CCSD(T)//ωB97X-D3(BJ) predicts that gaseous Zr(SiH3)4 (name: tetrakis(silyl)zirconium) (remark: not checked against measurements) has a VIE of 9.03 eV, an adiabatic ionization energy (AIE) including structural rearrangement of the cation of 6.42 eV, an EA_vert of 2.16 eV, an adiabatic electron affinity (AEA) of 2.53 eV and a vertical electron detachment energy of the anion of 2.69 eV.

B2GP-PLYP-D3(BJ)//ωB97X-D3(BJ) predicts that gaseous SnCl4 (name: tin tetrachloride) (remark: not checked against measurements) has a VIE of 12.06 eV, an adiabatic IP of 11.24 eV, an EA_vert of 1.36 eV, an adiabatic electron affinity (AEA) of 2.46 eV and a vertical electron detachment energy of the anion of 3.69 eV.

r2SCAN-D4//ωB97X-D3(BJ) gives gaseous GeBr2 (name: dibromogermylene) (remark: this method's mean absolute error is over its lab check's limit) a VIE of 9.73 eV.

PBE0-D3(BJ)//ωB97X-D3(BJ) predicts that gaseous MoF4 (name: molybdenum tetrafluoride) (remark: not checked against measurements) has a VIE of 10.06 eV, an adiabatic IP of 9.48 eV, an EA_vert of 0.26 eV, an adiabatic electron affinity (AEA) of 2.32 eV and a vertical electron detachment energy of the anion of 3.74 eV.

B2GP-PLYP-D3(BJ)//ωB97X-D3(BJ) predicts that gaseous MnCp2 (name: bis(cyclopentadienyl)manganese) (remark: a ground state's spin is unsure) has a VIE of 5.78 eV.

r2SCAN-D4//ωB97X-D3(BJ) predicts that gaseous Zr(OH)2 (name: dihydroxozirconium) (remark: not checked against measurements; a ground state's spin is unsure; not a one-electron transition, so may not be a spectrum's first strong band) has a VIE of 6.51 eV.

PBE0-D3(BJ)//ωB97X-D3(BJ) gives gaseous HfCl2(OMe) (name: dichloro(methoxo)hafnium) (remark: not checked against measurements) a VIE of 7.41 eV, an adiabatic IP of 7.11 eV, an EA_vert of 0.81 eV, an adiabatic electron affinity (AEA) of 0.84 eV and a vertical electron detachment energy of the anion of 0.94 eV.

r2SCAN-D4//ωB97X-D3(BJ) gives gaseous AlOF (name: fluorooxoaluminium) (remark: not checked against measurements) a VIE of 10.50 eV, an adiabatic IP of 10.23 eV, an EA_vert of 1.21 eV, an adiabatic electron affinity (AEA) of 1.73 eV and a vertical electron detachment energy of the anion of 2.38 eV.

r2SCAN-D4//ωB97X-D3(BJ) gives gaseous BCl3(OMe2) (name: trichloro(dimethyl ether)boron) (remark: not checked against measurements) a VIE of 9.77 eV, an adiabatic IP of 9.59 eV and an EA (adiabatic, anion made up of loosely associated fragments) of 1.95 eV.

PBE0-D3(BJ)//ωB97X-D3(BJ) gives gaseous TaMe5 (name: pentamethyltantalum) (remark: not checked against measurements) a VIE of 8.65 eV, an adiabatic ionization energy (AIE) including structural rearrangement of the cation of 7.51 eV, an EA_vert of 0.11 eV, an adiabatic electron affinity (AEA) of 0.35 eV and a vertical electron detachment energy of the anion of 0.74 eV.

B2GP-PLYP-D3(BJ)//ωB97X-D3(BJ) predicts that gaseous Nb(NtBu)F (name: (tert-butylimido)fluoroniobium) (remark: not checked against measurements) has a VIE of 7.02 eV, an adiabatic IP of 6.71 eV and an EA_vert of 0.83 eV.

CCSD(T)//ωB97X-D3(BJ) predicts that gaseous CClBrI (name: bromochloroiodomethyl radical) (remark: not checked against measurements) has a VIE of 7.93 eV, an EA_vert of 1.07 eV, an adiabatic electron affinity (AEA) of 2.33 eV and a vertical electron detachment energy of the anion of 3.17 eV.

ωB97M-V//ωB97X-D3(BJ) gives gaseous AsH2(SiMe3) (name: (trimethylsilyl)arsine) (remark: not checked against measurements) a VIE of 8.89 eV and an adiabatic IP of 8.12 eV.

CCSD(T)//ωB97X-D3(BJ) predicts that gaseous CoCl2(NH3) (name: amminedichlorocobalt) (remark: not checked against measurements) has a VIE of 9.47 eV, an adiabatic IP of 9.16 eV, an EA_vert of 1.29 eV, an EA (adiabatic, anion made up of loosely associated fragments) of 1.56 eV and a vertical detachment energy (VDE) of the anion as a loosely bound fragment complex of 2.84 eV.

r2SCAN-D4//ωB97X-D3(BJ) predicts that gaseous OsS2 (name: osmium disulfide) (remark: not checked against measurements) has a VIE of 8.65 eV, an adiabatic IP of 8.60 eV, an EA_vert of 2.46 eV and an adiabatic electron affinity (AEA) of 2.74 eV.

B2GP-PLYP-D3(BJ)//ωB97X-D3(BJ) predicts that gaseous Si(CF3)3 (name: tris(trifluoromethyl)silicon) (remark: not checked against measurements) has a VIE of 10.40 eV, an adiabatic ionization energy (AIE) including structural rearrangement of the cation of 6.30 eV, an EA_vert of 2.74 eV and a vertical electron detachment energy of the anion of 4.27 eV.

ωB97M-V//ωB97X-D3(BJ) predicts that gaseous InF(NH2)2 (name: diamidofluoroindium) (remark: not checked against measurements) has a VIE of 9.98 eV, an adiabatic IP of 9.06 eV, an adiabatic electron affinity (AEA) of 0.97 eV and a vertical electron detachment energy of the anion of 2.06 eV.

PBE0-D3(BJ)//ωB97X-D3(BJ) predicts that gaseous Rh(EtCp)(C2H4) (name: (ethylcyclopentadienyl)(ethylene)rhodium) (remark: not checked against measurements) has a VIE of 6.69 eV, an adiabatic IP of 6.40 eV, an EA_vert of 0.55 eV, an adiabatic electron affinity (AEA) of 0.96 eV and a vertical electron detachment energy of the anion of 1.40 eV.

ωB97M-V//ωB97X-D3(BJ) predicts that gaseous Zr(SMe)4 (name: tetrakis(methanethiolato)zirconium) (remark: not checked against measurements) has a VIE of 8.83 eV, an adiabatic IP of 8.13 eV, an EA_vert of 0.80 eV, an adiabatic electron affinity (AEA) of 1.36 eV and a vertical electron detachment energy of the anion of 1.60 eV.

B2GP-PLYP-D3(BJ)//ωB97X-D3(BJ) predicts that gaseous Ru(NMe2)3 (name: tris(dimethylamido)ruthenium) (remark: not checked against measurements) has a VIE of 7.13 eV, an adiabatic IP of 5.93 eV, an EA_vert of 0.55 eV, an adiabatic electron affinity (AEA) of 0.67 eV and a vertical electron detachment energy of the anion of 0.63 eV.

ωB97M-V//ωB97X-D3(BJ) predicts that gaseous COI2 (name: diiodooxocarbon) has a VIE of 9.76 eV and an adiabatic IP of 9.60 eV.

PBE0-D3(BJ)//ωB97X-D3(BJ) predicts that gaseous NbFCl3 (name: trichlorofluoroniobium) (remark: not checked against measurements) has a VIE of 8.21 eV, an adiabatic IP of 7.88 eV, an EA_vert of 1.82 eV, an adiabatic electron affinity (AEA) of 2.28 eV and a vertical electron detachment energy of the anion of 2.75 eV.

CCSD(T)//ωB97X-D3(BJ) gives gaseous ReOBr (name: bromooxorhenium) (remark: not checked against measurements) a VIE of 8.80 eV, an adiabatic IP of 8.79 eV, an EA_vert of 1.84 eV, an adiabatic electron affinity (AEA) of 2.23 eV and a vertical electron detachment energy of the anion of 2.38 eV.

r2SCAN-D4//ωB97X-D3(BJ) predicts that gaseous InBr3(NHMe2) (name: tribromo(dimethylamine)indium) (remark: not checked against measurements) has a VIE of 9.34 eV, an adiabatic ionization potential (cation consists of loosely bound fragments) of 8.80 eV, an EA_vert of 0.35 eV, an adiabatic electron affinity (AEA) of 1.63 eV and a vertical electron detachment energy of the anion of 2.59 eV.

B2GP-PLYP-D3(BJ)//ωB97X-D3(BJ) predicts that gaseous GeF2Cl (name: chlorodifluorogermyl radical) (remark: not checked against measurements) has a VIE of 10.66 eV, an adiabatic IP of 9.38 eV, an EA_vert of 2.90 eV, an adiabatic electron affinity (AEA) of 3.78 eV and a vertical electron detachment energy of the anion of 4.45 eV.

PBE0-D3(BJ)//ωB97X-D3(BJ) gives gaseous SnPhCl3 (name: trichloro(phenyl)tin) (remark: not checked against measurements) a VIE of 9.75 eV, an adiabatic IP of 9.42 eV, an EA_vert of 0.47 eV, an adiabatic electron affinity (AEA) of 1.90 eV and a vertical electron detachment energy of the anion of 3.27 eV.

PBE0-D3(BJ)//ωB97X-D3(BJ) gives gaseous Zr(vinyl)Cl3 (name: trichloro(vinyl)zirconium) (remark: not checked against measurements) a VIE of 10.30 eV, an adiabatic IP of 9.26 eV, an EA_vert of 0.75 eV, an adiabatic electron affinity (AEA) of 1.36 eV and a vertical electron detachment energy of the anion of 1.77 eV.

ωB97M-V//ωB97X-D3(BJ) predicts that gaseous Ni(EtCp)H (name: (ethylcyclopentadienyl)hydridonickel) (remark: not checked against measurements; spin-contaminated) has a VIE of 8.06 eV.

PBE0-D3(BJ)//ωB97X-D3(BJ) gives gaseous AsH2Et (name: ethylarsine) a VIE of 9.30 eV and an adiabatic IP of 8.71 eV.

PBE0-D3(BJ)//ωB97X-D3(BJ) predicts that gaseous BF3(PMe3) (name: trifluoro(trimethylphosphine)boron) (remark: not checked against measurements) has a VIE of 10.00 eV and an adiabatic ionization potential (cation consists of loosely bound fragments) of 8.23 eV.

r2SCAN-D4//ωB97X-D3(BJ) predicts that gaseous NiH2 (name: nickel dihydride) (remark: not checked against measurements; a ground state's spin is unsure) has a VIE of 9.80 eV, an adiabatic ionization energy (AIE) including structural rearrangement of the cation of 7.93 eV, an EA_vert of 1.25 eV and an adiabatic electron affinity (AEA) of 1.66 eV.

B2GP-PLYP-D3(BJ)//ωB97X-D3(BJ) predicts that gaseous TaCl5(thf) (name: pentachloro(tetrahydrofuran)tantalum) (remark: not checked against measurements) has a VIE of 10.12 eV, an adiabatic IP of 9.43 eV, an EA_vert of 1.77 eV, an adiabatic electron affinity (AEA) of 2.07 eV and a vertical electron detachment energy of the anion of 2.30 eV.